Calculated properties

Al5P3S3 in Pmm2 by r2SCAN meta-GGA => refractive index na (E ∥ a) 2.424, refractive index for polarisation parallel to the b-axis 2.375, n (E ∥ c) 2.404